Computed values

bare Ta(110), ordered monolayer of the carboxylic acid C7H6O2 (R-COOH → RCOO* + ½ H2, R = phenyl), 5.21 molecules per nm², 2 per cell
functional: BEEF-vdW on rev-vdW-DF2 geometries
remark: not checked against measurements; a carboxylate has bent over, and binds through its carbon too
reaction energy per molecule relative to the uncoated surface and gas-phase molecules (negative = favorable): -2.34 eV

uncoated rutile-phase SnO2(110), ordered monolayer of the carboxylic acid C12H24O2 (R-COOH → RCOO* + H*, R = undecyl, H* on a surface anion), 3.11 molecules/nm², 2 per cell
functional: BEEF-vdW on rev-vdW-DF2 geometries
remark: not checked against measurements; sensitive to the slab's thickness
reaction energy per molecule relative to the uncoated surface and gas-phase molecules (negative = favorable): -2.70 eV

bare Pt(111), ordered monolayer of the thiol C10H5F17S (R-SH → RS* + ½ H2, R = 1H,1H,2H,2H-perfluorodecyl), 2.5 molecules per nm², 1 per cell
functional: BEEF-vdW on rev-vdW-DF2 geometries
remark: not checked against measurements
reaction energy per molecule relative to the uncoated surface and gas-phase molecules (negative = favorable): -1.99 eV
work function of the bare surface: 5.92 eV

bare Cu(110) surface, ordered monolayer of the amine C10H6F17N (R-NH2 → RNH2*, R = 1H,1H,2H,2H-perfluorodecyl), 3.72 molecules/nm², 2 per cell
functional: r2SCAN+rVV10 on rev-vdW-DF2 geometries
remark: not checked against measurements; a thicker slab binds a little more weakly
reaction energy per molecule relative to the uncoated surface and gas-phase molecules (negative = favorable): -1.88 eV